At the a collision-limit estimate on ωB97M-V//PBE0-D3(BJ) level, the gas-phase reaction HfCl3(acac) → HfCl3 + acac (acac: acetylacetonato) (remark: not checked against measurements) shows an upper-limit estimate of log10(k_∞ / s⁻¹) at T = 200 °C of -38.2, an upper-limit estimate of log10(k_∞ / s⁻¹) at T = 300 °C of -28.0 and an upper-limit estimate of log10(k_∞ / s⁻¹) at T = 400 °C of -20.9.